[r²SCAN] Sc4OsCl4 [C2/c], at 600 K: frequency ω at which the normalized cumulative κ_L reaches 50% = 51 1/cm, frequency ω at which the normalized cumulative κ_L reaches 90% = 143 1/cm
[r²SCAN] Sr₆CdZr(BO₃)₆ [No. 148], T = 300 K: frequency ω at which the normalized cumulative κ_L reaches 50% = 45 1/cm, frequency ω at which the normalized cumulative κ_L reaches 90% = 158 1/cm